Crystal & Space group & System & Functional & Remark & Result \\
\hline
a free-standing (101) film of 6 cation layers cut from anatase (I41/amd) TiO2 & - & 2×1 cell, bare, doped with 2 Al for Ti and 1 O vacancy per 39 Å² cell, dopants in the outermost cation layer & one-shot HSE06 on r2SCAN+rVV10 orbitals and geometries & not checked against measurements; the k-mesh can miss a band edge & ionization energy (IE) on the side nearer the dopant atoms 7.89 eV; ionization energy I of the face farther from the dopants 8.40 eV \\
TaSi2 (tantalum disilicide) & No. 180 & nitrogen in an interstitial position, energetically preferred site, N with 2 Si and 1 Ta neighbors & DFT (r2SCAN) & - & N Bader charge -2.17 e; QTAIM atomic basin volume of N 10.9 Å³ \\
the reaction TiCl4(g) + 8 SiH2I2(g) → TiSi2(s) + 4 SiI4(g) + 2 SiCl2(g) + 8 H2(g) & - & - & r2SCAN+rVV10//rev-vdW-DF2 & this method missed its lab check, putting depositions too far uphill & ZPE-uncorrected reaction energy (electronic energies only) 3.39 eV; Gibbs reaction energy at 200 °C, all gases at 1 bar each 0.97 eV; Gibbs reaction energy at 300 °C, all gases at 1 bar each 0.53 eV; Gibbs reaction energy at 400 °C, all gases at 1 bar each 0.08 eV \\
surface reaction CCHCHCC* → CHCHC* + C2* over Al-terminated D0_23-ZrAl3(110) & - & - & r2SCAN+rVV10//rev-vdW-DF2 & the same calculation in rev-vdW-DF2 missed its lab check & barrier height from the adsorbed reactant to the transition state 1.63 eV \\
amorphous In-Zn oxide (In:Zn = 2:1) & - & In atom (bonded to 6 O; 3.18 Å from the defect) at an O vacancy holding two H (charge 0; as two H on metals; the missing O was bonded to 4 In; nearest metals In at 1.9 Å, In at 2.1 Å, In at 2.4 Å, In at 2.6 Å and In at 3.4 Å) & HSE06 on r2SCAN geometries & such values missed their lab check, which had only other elements; a learned potential made the glass & C_Q(¹¹⁵In) -148 MHz \\
gallium zinc oxide (amorphous, 1 Ga per 2 Zn) & - & Ga atom (bonded to 5 O at 1.81 to 2.21 Å), quenched sample no. 7, free of defects & r2SCAN with semicore states & such values missed their lab check; a learned potential made the glass & ⁷¹Ga quadrupole coupling constant (C_Q) 25.1 MHz \\
baddeleyite (zirconia) & - & substitutional aluminum on the zirconium site next to an oxygen vacancy defect, charge +2, spin 1/2, on the O site with 3 Zr at a mean 2.09 Å, about C1 symmetry, nucleus: Zr with 6 O at 2.02 to 2.22 Å, 2.15 Å from the atom with the most spin & PBEsol on HSE06 geometries & - & e²qQ/h (⁹¹Zr) -65.9 MHz; integrated spin magnetization in the atom's Voronoi volume -0.014 electrons \\
[Cu(C6H5N3)2(H2O)4]2+ (solvent: water) & - & octahedral, doublet, ligand bound by 2 ring N, protonated at ring N ×2; ligand, in any protonation state: benzotriazole & B3LYP-D4/C-PCM with 12 explicit outer waters & - & mean Cu–N_ring bond distance 2.016 Å; average copper–water bond length 2.239 Å; number of hydrogen bonds donated to outer-sphere water molecules 10; H-bond count with outer waters (solute as acceptor) 4 \\